DFT results

amorphous In-Ga-Zn oxide (In:Ga:Zn = 2:3:1), 12 O atoms (those within 4 Å of the defect) at an O vacancy holding one H (charge -1; as H on metal; the missing O was bonded to 1 In and 2 Ga; nearest metals Ga at 1.8 Å, Ga at 1.8 Å, In at 2.1 Å, Ga at 3.6 Å and Ga at 3.6 Å) by r²SCAN (remark: not checked against measurements; a learned potential made the glass; it may ionize in a larger cell; metals trap two of the electrons, and in HSE06 such forms are almost never as stable as charge +1; without the cell's charged background, about 0.2 eV higher per unit of positive charge) => mean initial-state O 1s binding-energy shift (relative to the same atoms without the defect) -0.12 eV
InGaZnO4 quenched into the amorphous state at 3 K ps⁻¹, 11 non-hydroxyl O atoms (those within 4 Å of the defect) at interstitial H (charge -1; as a hydroxyl; nearest metals Ga at 2.4 Å, Zn at 2.5 Å, Ga at 2.5 Å, Zn at 2.7 Å and Zn at 2.8 Å) by r²SCAN (remark: not checked against measurements; a learned potential made the glass; it may ionize in a larger cell; metals trap two of the electrons, and in HSE06 such forms are almost never as stable as charge +1; includes a lasting rearrangement of the glass; without the cell's charged background, about 0.2 eV higher per unit of positive charge) => mean initial-state O 1s binding-energy shift (relative to the same atoms without the defect) -0.14 eV